Computed values

r2SCAN predicts that Zr6Ru5Pt [Immm] has a unscreened plasma energy of free electrons of 3.88 eV, a lowest plasmon of 11.68 eV, a sunlight absorbed by an opaque piece of 43 %, a daylight through a 10 nm film of 27 %, a width of hyperbolic range of 0.00 eV and a mean interband ε2 from 800 to 2500 nm of 37. r2SCAN predicts that Ca3Au4Ga4 [Immm] has a nearest neighbours (Au–Ga) of 2.61 Å, a nearest neighbours (Ca–Au) of 3.05 Å and a nearest neighbours (Ca–Ga) of 3.14 Å. r2SCAN predicts that YUS3 [Pnma] has a sizes of spin moments (with spin-orbit coupling, U) of 2.36 μB. HSE06 gives KNaCdTe2 [I-4m2] a calculated band gap of 1.78 eV. r2SCAN predicts that BaScGe [P4/nmm] has a colour CIELAB (L*) of 72, a colour CIELAB (a*) of -1, a colour CIELAB (b*) of 0.00 and a colour CIELAB (C*) of 1. r2SCAN predicts that Sr2Ir4GaSn3 [P-4m2] (remark: metallic, and in good metals electrons carry most of the heat) has a bulk over shear modulus of 3.14, a longitudinal sound speed of 3.97 km/s, a transverse sound speed of 1.88 km/s, a mean sound speed of 2.11 km/s, a Debye temperature of 226 K and a minimum lattice thermal conductivity of 0.56 W/(m K). r2SCAN gives BiAlOsO6 [P312] a volume of 12.1 Å³ per atom. r2SCAN gives Ba2LaF8 [Immm] an absorption of a small sphere in water (400 to 700 nm) of 1.9 μm²/μm³ and an absorption of a small sphere in water (700 to 1350 nm) of 7.8 μm²/μm³. r2SCAN+U predicts that RbUMoO6 [Imma] has a nearest neighbours (Mo–O) of 1.90 Å, a nearest neighbours (U–O) of 2.06 Å and a nearest neighbours (Rb–O) of 3.24 Å. r2SCAN+rVV10 predicts that Ba2LaGaSe5 [P-1] has a quadrupole coupling size (Ga) of 16.9 MHz and a highest NQR line (Ga) of 9.56 MHz. r2SCAN gives B6Sb [R-3m] an energy above hull of 1 meV/atom, a cohesive energy of 5.67 eV/atom, a density of 4.29 g/cm³ and a formation energy with spin-orbit coupling of 0.002 eV/atom. r2SCAN predicts that BaCa2Mg2Ga2 [R-3m] has a wavelength (dip in reflectance) of 440 nm and a reflectance (dip in reflectance) of 47 %.